Computed values

Compound & System & Method & Remark & Average mass-only phonon-defect scattering rate at 2 THz [ns⁻¹] & Average mass-only phonon-defect scattering rate at 3 THz [ns⁻¹] & Average mass-only phonon-defect scattering rate at 4 THz [ns⁻¹] & Average mass-only phonon-defect scattering rate at 6 THz [ns⁻¹] & Average mass-only phonon-defect scattering rate at 8 THz [ns⁻¹] & Average mass-only phonon-defect scattering rate at 12 THz [ns⁻¹] \\
\hline
zinc-blende carborundum & point defect W_{C}, q = +2, W relaxed off-site, no electron–phonon scattering, defect density 1e20 cm⁻³ & r²SCAN + T-matrix and Boltzmann transport & this method missed its lab check on dopants that give free carriers & 4.0 & 50 & 720 & 140 & 66 & 78 \\